Compound & Symmetry & Functional & Average volume per atom [Å3/atom] \\
\hline
TaHf$_2$As$_2$Te$_2$ & R$\bar{3}$m, No. 166 & r2SCAN+rVV10 & 24 \\
PbLiNa$_2$ & P4/nmm, No. 129 & DFT-r2SCAN & 25 \\
Ru$_3$YSrSi$_3$ & P4/nmm, No. 129 & DFT-r2SCAN & 19 \\
K$_2$SrO$_4$ & P$\bar{6}$m2, No. 187 & DFT-r2SCAN & 19 \\